First-principles data

InGaZnO4 in the amorphous state, Ga atom (bonded to 4 O; 2.87 Å from the defect) at interstitial H (charge -1; as H on metal; nearest metals Ga at 1.8 Å, In at 2.0 Å, Zn at 2.3 Å, Ga at 2.9 Å and In at 3.2 Å) by r2SCAN meta-GGA (remark: such values missed their lab check; a learned potential made the glass; usually not the lowest form at this charge; includes a lasting rearrangement of the glass) -> ⁷¹Ga QCC (C_Q) 16.9 MHz, EFG asymmetry parameter η 0.84
amorphous oxide with a metal composition of In:Ga:Zn = 1:2:1, Ga atom (bonded to 5 O; to 4 O without the defect; 2.58 Å from the defect) at interstitial H (charge -1; as a hydroxyl; nearest metals Ga at 2.5 Å, Ga at 2.6 Å, Zn at 2.6 Å, In at 2.8 Å and Ga at 2.8 Å) by LAK on r²SCAN geometries (remark: such values missed their lab check; a learned potential made the glass; it may ionize in a larger cell; metals trap two of the electrons, and in HSE06 such forms are almost never as stable as charge +1; the sign means little, as η is near 1) -> ⁷¹Ga QCC (C_Q) 16.4 MHz
amorphous Ga2O3, Ga atom (bonded to 5 O; 3.38 Å from the defect) at an O vacancy holding two H (charge +2; as one H on metal and a hydroxyl; the missing O was bonded to 3 Ga; nearest metals Ga at 1.8 Å, Ga at 1.9 Å, Ga at 2.2 Å, Ga at 2.8 Å and Ga at 2.9 Å) by LAK on r²SCAN geometries (remark: such values missed their lab check; a learned potential made the glass) -> ⁷¹Ga QCC (C_Q) -17.2 MHz
amorphous oxide with a metal composition of In:Ga:Zn = 3:2:1, Ga atom (bonded to 4 O; 3.00 Å from the defect) at an O vacancy holding one H (charge -1; as H on metal; the missing O was bonded to 2 In and 2 Ga; nearest metals Ga at 2.0 Å, In at 2.1 Å, In at 2.2 Å, Ga at 2.2 Å and In at 3.5 Å) by LAK on r²SCAN geometries (remark: such values missed their lab check; a learned potential made the glass; metals trap two of the electrons, and in HSE06 such forms are almost never as stable as charge +1) -> ⁷¹Ga QCC (C_Q) -14.5 MHz
amorphous oxide with a metal composition of In:Ga:Zn = 3:1:1, Ga atom (bonded to 4 O; to 5 O without the defect; 2.75 Å from the defect) at interstitial H (charge -1; as H on metal; nearest metals In at 1.9 Å, In at 1.9 Å, Ga at 2.7 Å, Zn at 3.0 Å and Zn at 3.0 Å) by HSE06 on r²SCAN geometries (remark: such values missed their lab check; a learned potential made the glass; usually not the lowest form at this charge; includes a lasting rearrangement of the glass) -> ⁷¹Ga QCC (C_Q) 22.7 MHz
amorphous oxide with a metal composition of In:Ga:Zn = 2:1:1, Ga atom (bonded to 4 O; 2.56 Å from the defect) at an O vacancy (charge +2; the missing O was bonded to 1 In and 2 Ga; nearest metals Ga at 2.3 Å, In at 2.5 Å, Ga at 2.6 Å, In at 3.1 Å and In at 3.6 Å) by r2SCAN meta-GGA (remark: such values missed their lab check; a learned potential made the glass) -> ⁷¹Ga QCC (C_Q) 22.7 MHz, EFG asymmetry parameter η 0.59
amorphous oxide with a metal composition of In:Ga:Zn = 2:3:1, Ga atom (with a share of the trapped electrons; neighbours O at 1.86, 1.92 and 1.94 Å; nearest metal In at 2.70 Å; 3.41 Å from the defect) at interstitial H (charge -1; as a hydroxyl; nearest metals Zn at 2.5 Å, Ga at 2.6 Å, In at 2.8 Å, In at 2.9 Å and In at 3.0 Å) by HSE06 on r²SCAN geometries (remark: such values missed their lab check; a learned potential made the glass; metals trap two of the electrons, and in HSE06 such forms are almost never as stable as charge +1; includes a lasting rearrangement of the glass) -> ⁷¹Ga QCC (C_Q) -18.6 MHz, EFG asymmetry parameter η 0.16
amorphous oxide with a metal composition of In:Ga:Zn = 3:1:2, Ga atom (bonded to 4 O and 1 H; to 5 O without the defect; 2.00 Å from the defect) at an O vacancy holding two H (charge +2; as one H on metal and a hydroxyl; the missing O was bonded to 1 In, 1 Ga and 2 Zn; nearest metals Zn at 1.7 Å, Ga at 2.0 Å, Zn at 2.1 Å, In at 3.0 Å and Ga at 3.4 Å) by r2SCAN meta-GGA (remark: such values missed their lab check; a learned potential made the glass; includes a lasting rearrangement of the glass) -> ⁷¹Ga QCC (C_Q) 21.5 MHz, EFG asymmetry parameter η 0.50
amorphous oxide with a metal composition of In:Ga:Zn = 2:2:1, Ga atom (bonded to 4 O at 1.84 to 1.90 Å), quenched sample no. 8, free of defects by LAK on r²SCAN geometries (remark: such values missed their lab check; a learned potential made the glass; the sign means little, as η is near 1) -> ⁷¹Ga QCC (C_Q) 10.0 MHz
In-Ga-O in the amorphous phase (In:Ga at. ratio 1:1), Ga atom (bonded to 4 O at 1.81 to 1.87 Å), quenched sample no. 1, free of defects by LAK on r²SCAN geometries (remark: such values missed their lab check; a learned potential made the glass) -> ⁷¹Ga QCC (C_Q) 12.4 MHz
In-Ga-O in the amorphous phase (In:Ga at. ratio 2:1), Ga atom (bonded to 5 O at 1.88 to 2.22 Å), quenched sample no. 1, free of defects by r2SCAN meta-GGA (remark: such values missed their lab check; a learned potential made the glass) -> ⁷¹Ga QCC (C_Q) -22.4 MHz, EFG asymmetry parameter η 0.71
amorphous oxide with a metal composition of In:Ga:Zn = 1:1:2, Ga atom (bonded to 5 O; to 4 O without the defect; 3.14 Å from the defect) at an O vacancy holding one H (charge -1; as H on metal; the missing O was bonded to 2 Ga and 1 Zn; nearest metals In at 1.8 Å, Zn at 2.1 Å, Ga at 2.7 Å, In at 3.0 Å and Ga at 3.1 Å) by LAK on r²SCAN geometries (remark: such values missed their lab check; a learned potential made the glass; it may ionize in a larger cell; metals trap two of the electrons, and in HSE06 such forms are almost never as stable as charge +1) -> ⁷¹Ga QCC (C_Q) 17.3 MHz
amorphous oxide with a metal composition of In:Ga:Zn = 1:3:2, Ga atom (bonded to 4 O; 3.01 Å from the defect) at interstitial H (charge -1; as a hydroxyl; nearest metals Zn at 2.2 Å, Ga at 2.5 Å, Ga at 2.7 Å, In at 2.8 Å and Ga at 3.0 Å) by LAK on r²SCAN geometries (remark: such values missed their lab check; a learned potential made the glass; it may ionize in a larger cell; metals trap two of the electrons, and in HSE06 such forms are almost never as stable as charge +1; includes a lasting rearrangement of the glass) -> ⁷¹Ga QCC (C_Q) -17.5 MHz